Computed values

amorphous In-Ga-Zn-O (In:Ga:Zn = 2:3:1), In atom (neighbours O at 2.14, 2.14, 2.14, 2.22, 2.24 and 2.32 Å; nearest metal Zn at 3.17 Å; 4.65 Å from the defect) at an O vacancy (charge +1; the missing O was bonded to 1 In, 1 Ga and 1 Zn; nearest metals Ga at 1.7 Å, Zn at 2.0 Å, In at 2.1 Å, In at 3.2 Å and Zn at 3.5 Å) by r2SCAN meta-GGA (remark: a learned potential made the glass; this form is never the stable one in HSE06) → integrated s spin density within the atom's PAW sphere 0.002 electrons, p-electron spin moment of the atom within its PAW sphere 0.001 electrons, spin-up minus spin-down d occupation in the atom's PAW sphere 0.000 electrons
PH* + * → H* + P* on Rh(211), with * a surface site by optB88-vdW//rev-vdW-DF2 (remark: not checked against measurements) → surface reaction energy ΔE, each adsorbate in its own cell -0.54 eV
rutile TiO₂ with 2 Ti replaced by Ga and 1 oxygen vacancy in a supercell of 8 formula units, (110) layer lattice-matched by strain to MoO₂, lowest in energy of the arrangements tried, space group P1, parent rutile cell axes with a ≤ b by r2SCAN+rVV10 (remark: not checked against measurements; for one orientation of the dopants; undoped rutile TiO2 comes out much too soft; includes local shifts around the defects) → mean Ti polar displacement ⟨ua⟩ 0.010 Å, mean polar displacement Δ_Ti along b 0.056 Å, average polar displacement of Ti along c 0.056 Å
gas-phase dissociative ionization e⁻ + Te(SiMe3)F → Te(SiMe3)⁺ + F + 2 e⁻ by CCSD(T)//ωB97X-D3(BJ) (remark: not checked against measurements) → thermochemical threshold at 0 K 11.39 eV
gas-phase Cl-loss channel [SnCl(OH)]⁺ → [Sn(OH)]⁺ + Cl by ωB97M-V//ωB97X-D3(BJ) (remark: not checked against measurements) → energy of dissociation at 0 K 1.06 eV
aminated monoclinic HfO2(001), with 3.8 bridging NH2 and 3.8 bridging OH per nm², reaction aniline → NHPh* + H* (by N-H scission), 1.06 nm² cell by r2SCAN+rVV10 (remark: not checked against measurements; the slab has a lower form) → reaction energy with the products still adsorbed, referenced to the separated reactants -0.46 eV
tetragonal YRh₂Ge₂ in I4/mmm, at the r2SCAN equilibrium geometry by r2SCAN+SOC → Sharvin conductance per unit area through the (001) plane 0.558 ×10¹⁵ S/m², Sharvin conductance per unit area through the (100) plane 0.401 ×10¹⁵ S/m², Sharvin conductance per unit area through the (110) plane 0.388 ×10¹⁵ S/m², Sharvin conductance per unit area through the (101) plane 0.427 ×10¹⁵ S/m², Sharvin conductance per unit area through the (111) plane 0.412 ×10¹⁵ S/m²
wurtzite gallium nitride, Ge_Ga–V_Ga, charge 0, spin 1, about C1 symmetry, nucleus: Ga with 4 N at 1.92 to 1.95 Å, 1.93 Å from the atom with the most spin by r2SCAN on HSE06 geometries (remark: the isotropic part lacks core polarization; in a test radical the isotropic part was over 25% off the all-electron value) → ⁶⁹Ga isotropic hyperfine coupling -49.2 MHz, Ga-69 dipolar hyperfine constant A_dip (A∥ = A_iso + 2A_dip) 1.51 MHz
gaseous Mo(acac)2(OH)2, acac: acetylacetonate by PW6B95-D3(BJ)//ωB97X-V (remark: the singlet is spin-contaminated, so the true gap may be twice this) → singlet–triplet gap (ES − ET) 32.1 kJ/mol
gaseous RhCp(chd), chd: 1,3-cyclohexadiene by ωB97M-V//PBE0-D3(BJ) → ground-state multiplicity 1
H/Si₀.₅Ge₀.₅(100)-(2×1) with two H per dimer (one on each atom), band of the symmetric Si-C stretch of CH3 bonded to Si (one mode per cell) at the reacting site after the step Si-H* + SiMe3(NMe2) → Si-SiMe3* + HNMe2, supercell cross-section 1.2 nm² by DFT (PBEsol) (remark: one random arrangement of the alloy; the product may have lower forms) → wave number (harmonic) 613 1/cm
ligand substitution in aqueous medium ([TaO(OH)₃(H₂O)₂] + C₂H₅NO₂ ⇄ [Ta(C₂H₄NO₂)(OH)₄] + 2 H₂O), ligand, in any protonation state: acetohydroxamate by ωB97M-V/SMD//B3LYP-D4 with 12 explicit outer waters (remark: not checked against measurements, and ωB97M-V/SMD's mean absolute error on binding constants is 1.8 log units) → log_10 K (25 °C) 6.4, ΔG°_rxn(25 °C) -36.4 kJ/mol